Simulation summary

Crystal & Symmetry & Case & Theory & Remark & Result \\
\hline
CdGeSe$_2$ & P$\bar{6}$m2, no. 187 & - & r²SCAN+rVV10 & - & average DOS within approximately ±0.2 eV of the Fermi level 0.477 states/eV per atom \\
Nb3Rh & Pm-3n & - & GGA-PBE & - & average DOS within approximately ±0.2 eV of the Fermi level 0.762 states/eV per atom \\
NiPd$_2$Zn & P4/mmm, no. 123 & fixed NiCu$_2$Zn cell & revPBE & - & average DOS within approximately ±0.2 eV of the Fermi level 0.836 states/eV per atom; mean Fermi velocity ⟨v$_F$⟩ 3.432 10⁵ m/s; spin polarisation of the electronic states near the Fermi level -30.79 %; highest spin moment of any atom 0.519 μ_B \\
rock-salt ZrC & Fm$\bar{3}$m, no. 225 & - & rev-vdW-DF2 & - & average DOS within approximately ±0.2 eV of the Fermi level 0.153 states/eV per atom; mean Fermi velocity ⟨v$_F$⟩ 5.587 10⁵ m/s \\
CrNiSe$_2$ & P$\bar{3}$m1, no. 164 & [1$\bar{1}$00] axis strained uniaxially by +1.6% & GGA-PBE & - & average DOS within approximately ±0.2 eV of the Fermi level 0.611 states/eV per atom; spin polarisation of the electronic states near the Fermi level 53.93 %; highest spin moment of any atom 2.776 μ_B \\
MnNiSSe & Pmc21 & +1% uniaxial strain along [100] & GGA-PBEsol & - & average DOS within approximately ±0.2 eV of the Fermi level 0.422 states/eV per atom; spin polarisation of the electronic states near the Fermi level 79.14 %; highest spin moment of any atom 3.351 μ_B \\
VPtTe$_4$ & C2/m, no. 12 & [001] axis strained uniaxially by -1.5% & DFT-LDA & - & average DOS within approximately ±0.2 eV of the Fermi level 0.617 states/eV per atom; spin polarisation of the electronic states near the Fermi level 45.21 %; highest spin moment of any atom 1.489 μ_B \\
HgLaTe$_2$ & R$\bar{3}$m, no. 166 & - & DFT-LDA & - & average DOS within approximately ±0.2 eV of the Fermi level 0.580 states/eV per atom; mean Fermi velocity ⟨v$_F$⟩ 3.786 10⁵ m/s \\
GdPtHgMg & F$\bar{4}$3m, no. 216 & under 3 GPa & GGA-PBE & - & average DOS within approximately ±0.2 eV of the Fermi level 0.598 states/eV per atom; spin polarisation of the electronic states near the Fermi level -4.52 %; highest spin moment of any atom 6.964 μ_B \\
BaZn$_2$Sn$_2$ & P4/nmm, no. 129 & (001) biaxial strain, ε = -1% & PBE+D3(BJ) & doubtful & average DOS within approximately ±0.2 eV of the Fermi level 0.214 states/eV per atom \\
RuNiAl$_2$ & P4/mmm, no. 123 & (110) biaxial strain, ε = -1% & GGA-PBEsol & - & average DOS within approximately ±0.2 eV of the Fermi level 0.346 states/eV per atom; mean Fermi velocity ⟨v$_F$⟩ 5.368 10⁵ m/s; total energy per atom referenced to zero strain 3.449 meV atom⁻¹; average in-plane stress (tensile positive) -4.358 GPa \\
Cu$_2$PbSnTe$_4$ & I$\bar{4}$, no. 82 & (100) biaxial strain, ε = +2.4% & GGA-PBEsol & - & average DOS within approximately ±0.2 eV of the Fermi level 0.470 states/eV per atom; total energy per atom referenced to zero strain 2.484 meV atom⁻¹; average in-plane stress (tensile positive) 0.550 GPa \\